Computed values

formula, space group, theory, interband imaginary permittivity ε″ at 0.5 eV, interband imaginary permittivity ε″ at 0.75 eV, interband imaginary permittivity ε″ at 1 eV, interband imaginary permittivity ε″ at 1.25 eV, interband imaginary permittivity ε″ at 1.5 eV, interband imaginary permittivity ε″ at 2 eV
cubic GaCuIrRh, F-43m, r²SCAN, 34, 41, 27, 17, 13, 18
LaAuCd, P-62m, r²SCAN, 67, 41, 25, 21, 27, 17